Calculated properties

| formula | symmetry | case | theory | remark | result |
|---|---|---|---|---|---|
| AuPtW | P4/nmm, no. 129 | - | PET-OMat-S (machine-learned potential) | - | V/N 16 Å³/atom |
| CrTi8WC10 | C2/m, no. 12 | neutral tungsten-on-titanium antisite (site 2 of 4), 40-atom cell | optB88-vdW | - | electronic density of states near the Fermi level (within about 0.4 eV) 0.316 states/eV per atom; spin polarization P close to the Fermi level 10.38 %; net μ_spin per cell 3.424 μ_B; largest on-site spin moment 1.733 μ_B |
| spinel Ni2GeO4 | - | tantalum-on-germanium substitution, 1 in 4 | PBEsol+DMFT | - | largest long-lived d-shell local moment in the paramagnetic state 1.874 μ_B; largest unscreened (instantaneous) d-shell local moment 1.909 μ_B |
| Pd3Sr3Si | P-1, no. 2 | neutral vacant palladium site (next to 3 Si), 28-atom cell, from the pure elements | PET-OMat-S (machine-learned potential) | - | formation energy E_f 1.9 eV |
| InMg5 | C2/m, no. 12 | aluminum-on-magnesium substitution (site 3 of 3), 1 in 45 | optB88-vdW | doubtful: it includes the strain energy of another functional's geometry | substitutional energy 0.1 eV |
| Zr2TiGeO8 | Imm2 | (010) surface, 9.9 Å film | DFT (PBEsol) | - | surface energy 0.8 J/m2 |
| WTe2 | P-6m2, no. 187 | nanosheet, 2 layers | r2SCAN+rVV10 | - | IP 4.9 eV |
| Cu4Sc3Ge4 | Immm, no. 71 | - | hybrid DFT (HSE06) | - | electronic density of states near the Fermi level (within about 0.4 eV) 0.186 states/eV per atom |
| MnPdSrGe2 | I-4m2, no. 119 | - | DFT (PBEsol) | without LO-TO splitting | top zone-centre optical mode 233 cm⁻¹ |
| In2Fe6B | P-62m, no. 189 | - | DFT (PBEsol) | - | Hill shear modulus 38.93 GPa; modulus of elasticity (Hill average) 106.5 GPa; second-order elastic constant C11 174.2 GPa; second-order elastic constant C12 143.0 GPa; second-order elastic constant C13 94.35 GPa; second-order elastic constant C33 203.0 GPa |
| Pt9Ti2Ge | P4/mmm, no. 123 | nickel-on-platinum substitution (site 1 of 4), 1 in 18 | MACE-MPA-0 (machine-learned potential) | - | substitutional energy 0.1 eV |
| SrPO3F (001) surface | P21/c, no. 14 | 3.4 Å film | DFT (PBEsol) | - | electron affinity χ 1.8 eV |
| TlMnSbI6 | P312 | (11-20) surface, 3.8 Å film | HISS | - | calculated band-gap energy 2.4 eV |
| ordered InP0.8Sb0.2 | - | slab cut parallel to the (010) plane, about 11 Å thick ({110} on the underlying cubic axes) | HSEsol | - | calculated band-gap energy 0.9 eV |
| Cu3NiCo2 (11-20) surface | P3m1, no. 156 | 7.4 Å film | hybrid DFT (HSE06) | - | calculated band-gap energy 0.0 eV |
| Co4Ni5Pt | Amm2 | - | DFT (r2SCAN) | - | electronic density of states near the Fermi level (within about 0.4 eV) 0.877 states/eV per atom; spin polarization P close to the Fermi level -66.63 %; Hill shear modulus 89.18 GPa; modulus of elasticity (Hill average) 236.0 GPa; largest on-site spin moment 2.019 μ_B; excess enthalpy over a mechanical mixture of I4/mmm Co2Pt3 and I4/mmm Co2Ni3 -1.973 meV per atom |
| CoSrSeO6 (11-20) surface | P312, no. 149 | 7.3 Å film | hybrid DFT (HSE06) | - | largest on-site spin moment 2.034 μ_B |
| TiBaO3 | P21/m, no. 11 | yttrium-on-barium substitution, 1 in 6 | DFT (r2SCAN) | - | net μ_spin per cell 1 μ_B; largest on-site spin moment 0.374 μ_B |
| ordered GeTe0.5S1.5 | C2, no. 5 | - | r2SCAN-L | - | calculated band-gap energy 1.7 eV |
| Co5Nb (100) surface | Cmmm, no. 65 | 7.1 Å film | DFT (PBEsol) | - | total magnetic moment per atom 0.9 μB/atom |
| Al2PdTi3 | Cmmm, no. 65 | - | SevenNet-0 (machine-learned potential) | without LO-TO splitting | top zone-centre optical mode 276 cm⁻¹ |
| CuZnS2 | P-4m2, no. 115 | - | PBEsol+DMFT | - | largest long-lived d-shell local moment in the paramagnetic state 0.045 μ_B; largest unscreened (instantaneous) d-shell local moment 0.515 μ_B; ratio of the quasiparticle effective mass to the band mass 1.034 |
| Mg2NbPd3 | P4/mmm | (101) surface, 14.1 Å film | hybrid DFT (HSE06) | doubtful: it includes the strain energy of another functional's geometry | surface energy 1.6 J/m2 |
| alpha-Mg2C3 | - | rhenium-on-magnesium substitution, 12.5% Re | TASK | - | calculated energy gap between occupied and unoccupied states 0.000 eV |